Calculated properties

GFN1-xTB (tight binding) predicts that Al2PAs (P3m1) has a B0 of 69 GPa.
PBE+D3(BJ) predicts that AgLi3 (P63/mmc) has a B0 of 31 GPa.
Stillinger-Weber (force field) predicts that ZnHgSSe (R3m) has a B0 of 68 GPa.
SevenNet-0 (machine-learned potential) gives Fe4Os4La3B6 (Fmm2) a B0 of 200 GPa.
SevenNet-l3i5 (machine-learned potential) gives Ag2HOI (Pnma) a B0 of 15 GPa.
PBEsol predicts that SiSn (F-43m) has a B0 of 61 GPa.
SevenNet-l3i5 (machine-learned potential) gives zinc tin trioxide (R32) a B0 of 151 GPa.
SevenNet-0 (machine-learned potential) predicts that Sn6NiCo2 (P-3m1) has a B0 of 91 GPa.
SevenNet-0 (machine-learned potential) predicts that AlPtMnTa (F-43m) has a B0 of 187 GPa.
PET-MAD-S 1.6 (machine-learned potential) gives V2SeS (C2/m) a B0 of 130 GPa.
PBEsol predicts that TiNbBa2O6 (P4/mmm) has a B0 of 182 GPa.
PBE predicts that Mg5S2SeTe2 (I-4m2) has a B0 of 44 GPa.
AM05 gives B1 zirconium(III) nitride a B0 of 269 GPa. In experiments on ZrN (Fm-3m), the bulk modulus is 249 GPa (cubic rocksalt).
PBE predicts that Ga3ScO6 (R3) has a B0 of 187 GPa.
PBE gives InLaLi2 (Fm-3m) a B0 of 39 GPa.
optB88-vdW gives WTe2 (R3m) a B0 of 37 GPa.
PET-OMat-S (machine-learned potential) predicts that ScLi6Pb (R-3m) has a B0 of 23 GPa.
PBE gives PtIrMo6 (Pm-3) a B0 of 274 GPa.
PET-OMat-S (machine-learned potential) gives AlGa2InSb4 (Pm) a B0 of 43 GPa.
SevenNet-0 (machine-learned potential) predicts that WHfN2 (P-6m2) has a B0 of 286 GPa.
PBE predicts that rutile nickelous fluoride has a B0 of 108 GPa. In experiments on it, the bulk modulus is 119 GPa.
PET-OMat-S (machine-learned potential) predicts that Al3Rh (R-3m) has a B0 of 104 GPa.
LDA predicts that VSTe (P-3m1) (remark: doubtful) has a B0 of 54 GPa.
PET-MAD-S 1.6 (machine-learned potential) predicts that NbK6AsSe8 (R3) has a B0 of 17 GPa.